Ni3IrSi4 (Pm), +2% biaxial strain in the (100) plane | MACE-MPA-0 (machine-learned potential) | ΔE vs. the undeformed cell 7.252 meV/atom | mean biaxial stress (tension positive) 4.452 GPa